Simulation summary

According to r2SCAN, tetragonal HfPtAg [P4/nmm] has a Hf 5d partial density of states at the Fermi level per eV per Hf atom of 0.43, a Pt 5d partial density of states at the Fermi level per eV per Pt atom of 0.099 and an Ag 4d partial density of states at the Fermi level per eV per Ag atom of 0.022. According to r2SCAN+rVV10, orthorhombic Rb3AcO3 [Imma] has a formation energy from the elements of -2.03 eV atom⁻¹. At the r2SCAN level, orthorhombic Ti4Ru3Pd [Pmmm] shows a Ti 3d orbital occupancy per atom of 2.8, an occupied Ti 3d band centre relative to EF of -2.75 eV, a Ru 4d orbital occupancy per atom of 7.4, an occupied Ru 4d band centre relative to EF of -3.15 eV, a Pd 4d orbital occupancy per atom of 9.2 and an occupied Pd 4d band centre relative to EF of -4.39 eV. At the r2SCAN level, tetragonal Pd4Pt4Zn [I4/mmm] shows an unscreened free-electron (Drude) plasma energy of 5.64 eV, a −Re(ε)/Im(ε) at a wavelength of 633 nm of 0.77, a fraction of incident sunlight absorbed by an opaque specimen of 26 %, a daylight transmittance of a 10 nm film of 21 %, a spectral width of the hyperbolic regime of 0.00 eV and a mean interband ε″ (800–2500 nm) of 55. According to r2SCAN, tetragonal ordered Ba0.5Ca0.5F2 [I4_1/amd] has a cell volume per atom of 16.5 Å³ per atom. At the r2SCAN+U level, triclinic Ni2MnSbO6 [P1] shows an elastic modulus c45 of -4.2 GPa, an elastic modulus c46 of -6.2 GPa and an elastic modulus c56 of -0.5 GPa. At the r2SCAN level, orthorhombic SrBiO2Cl [Cmcm] shows a hole effective mass along [100] of 1.1 mₑ and an effective mass of holes in the c direction of 4.7 mₑ. According to r2SCAN shifted to the HSE06 gap, LiNpMo2O8 [C2] has a 589 nm index of refraction with vibration direction nearly normal to (001) of 2.06, a RI at 589 nm (vibration direction 4° from a) of 2.39 and a refractive index for 589 nm light polarised parallel to the b-axis of 2.70. At the r2SCAN+rVV10 level, PdTe2Se2 [C2/m] shows an unscreened free-electron (Drude) plasma energy of 3.11 eV, a lowest unscreened intraband plasma energy over electric-field directions of 2.63 eV, a lowest plasmon frequency of 15.93 eV, a −Re(ε)/Im(ε) at a wavelength of 633 nm of 0.25, a fraction of incident sunlight absorbed by an opaque specimen of 47 % and a daylight transmittance of a 10 nm film of 35 %. At the r2SCAN level, MgCuAl3 [Pnma] shows a cell volume per atom of 16.8 Å³ per atom. According to r2SCAN+U shifted to the HSE06 gap, CrAm2SbO7 [Imma] has a computed E_onset − Eg of 0.18 eV, a photon energy at which the direct absorption coefficient reaches 10 μm⁻¹ of 2.85 eV, a direct optical absorption coefficient α at λ = 589 nm of 0.00 per μm and an ideal solar cell efficiency for a 0.5 μm thick absorber with direct absorption only of 10.0 %. According to r2SCAN+rVV10, Pb2Br3Cl [P3m1] has a cell volume per atom of 34.0 Å³ per atom. According to r2SCAN+rVV10, tetragonal Mg4MnTe4Se [I-4] has a computed direct-gap volume deformation potential aV of 1.65 eV, a volume scaling exponent of the magnetic moment of 0.04 and a bulk modulus of 41.7 GPa. According to r2SCAN, tetragonal Fe2CoIr9 [P4/mmm] has a volume scaling exponent of the magnetic moment of 0.86 and a bulk modulus of 309 GPa. According to HSE06, tetragonal Na2HAt [P4/nmm] has a computed bandgap energy of 3.97 eV. According to r2SCAN+rVV10, FrNaTe [P4/nmm] has a m*_DOS (electrons) of 0.21 mₑ, an effective DOS Nc (T = 300 K) of 2.5e+18 cm^-3, an energy separation between the two lowest conduction bands of 0.49 eV, a hole effective mass of 1.5 mₑ, a hole density-of-states effective mass of 2.3 mₑ and a hole effective density of states (Nv) at 300 K of 8.9e+19 cm^-3. At the r2SCAN level, orthorhombic nickel subsulfide (Ni3S2) [Cmcm] shows an elastic modulus c44 of 55.0 GPa, an elastic modulus c55 of 55.7 GPa and an elastic modulus c66 of 30.6 GPa. At the r2SCAN level, orthorhombic CuScSnS3 [Pnma] shows an energy offset between the first and second valence bands of 0.00 eV. According to r2SCAN+rVV10, monoclinic Ge2IrTe2Se2 [C2/m] has a computed bandgap energy of 0.00 eV. According to r2SCAN, cubic V6FeCo [Pm-3] has a reflectance (λ = 450 nm) of 64 %, a reflectance (λ = 550 nm) of 69 %, a reflectance (λ = 633 nm) of 69 % and a reflectance (λ = 650 nm) of 70 %. According to r2SCAN, monoclinic RbLu(SO4)2 [P2/c] has a S 3p orbital occupancy per atom of 1.2, a centroid of the occupied S 3p PDOS (E_VBM = 0) of -6.00 eV, an O 2p orbital occupancy per atom of 4.9 and a centroid of the occupied O 2p PDOS (E_VBM = 0) of -2.71 eV. At the r2SCAN shifted to the HSE06 gap level, monoclinic K2Ce(PO4)2 [P2_1/c] shows a real part of the refractive index for E ∥ a at 589 nm of 1.88, a refractive index for 589 nm light polarised parallel to the b-axis of 1.95 and a refractive index n for 589 nm light polarised normal to (001) of 1.96. At the r2SCAN level, orthorhombic NbCoAs2 [Pnma] shows a distance between the nearest cobalt and arsenic atoms of 2.32 Å and a distance between the nearest niobium and arsenic atoms of 2.61 Å. According to r2SCAN, monoclinic LiVO2F2 [P2_1/c] has a m*_DOS (electrons) of 5.5 mₑ, an effective DOS Nc (T = 300 K) of 3.2e+20 cm^-3, an energy separation between the two lowest conduction bands of 0.00 eV, a hole effective mass of 3.8 mₑ, a hole density-of-states effective mass of 7.7 mₑ and a hole effective density of states (Nv) at 300 K of 5.4e+20 cm^-3. At the r2SCAN level, tetragonal Sc3Co2Ni [P4/mmm] shows a saturation magnetization of 0.11 T and a spin polarisation at the Fermi level of 42 %. At the r2SCAN level, Ni2Cu3Zn2 [P-1] shows a colour parameter L* of 82, a colour parameter a* of 1, a CIELAB yellow-blue coordinate b* of 2 and a chroma in the CIE L*a*b* colour space of 2. At the r2SCAN+U level, tetragonal BiCrTiO6 [P4_2nm] shows a hole effective mass in the ab plane of 2.7 mₑ. At the r2SCAN+rVV10 level, rhombohedral Rb4Ce3PaS8 [R-3m] shows a ρλ product along the least favorable axis of 114 ×10⁻¹⁶ Ω m² and a spin polarisation of the current of 94 %. According to r2SCAN+U, monoclinic Na3MoF6 [P2_1/c] has a hull distance of 0.0 meV per atom and a ρ_calc of 3.53 g/cm³. At the r2SCAN level, orthorhombic YCu3Zn2 [Cmmm] shows an Y 4d orbital occupancy per atom of 2.5, an occupied Y 4d band centre relative to EF of -2.29 eV, a Cu 3d orbital occupancy per atom of 9.8, an occupied Cu 3d band centre relative to EF of -3.22 eV, a Zn 3d orbital occupancy per atom of 10 and an occupied Zn 3d band centre relative to EF of -7.47 eV. At the r2SCAN level, tetragonal La2CoCu [P4/mmm] shows a maximum sphere-projected spin moment of 1.53 μB. According to r2SCAN, orthorhombic Ca2Rh4IrB4 [Fmmm] has a bulk modulus B of 184 GPa.